Simulation summary

## BaSn2O3 (C2/c), at 2 GPa
evGW0@PBEsol results
absorption edge at α = 10 μm⁻¹: 2.686 eV
reflectance R at λ = 589 nm: 18.88 %
589 nm refractive index: 2.537
extinction coefficient k at 589 nm: 0.000
193 nm refractive index: 1.886
extinction coefficient k at 193 nm: 1.052

## GeCl3F3Si (C2/m), at 4 GPa
r2SCAN+D3(BJ) results
effective mass of electrons: 0.74 m0